Computed values

When a 4-layer stack of MoS2 in AbA BcB CaC BcB stacking (sites lettered from the bottom, anions in capitals) is calculated with r²SCAN+rVV10, the lattice constant (fixed at the lone layer's) is 3.171 Å, the electrostatic potential step (vacuum above minus below) is -56.0 mV and the out-of-plane 2D polarization (positive upward) is -0.496 pC/m.
When H2 adsorbed on Cu2O(100) with 5.6 bridging OH per nm² (a model of copper's native oxide) (1.43 nm² cell) is calculated with r²SCAN+rVV10 (remark: not checked against measurements), the molecular adsorption energy (negative if bound) is -0.09 eV.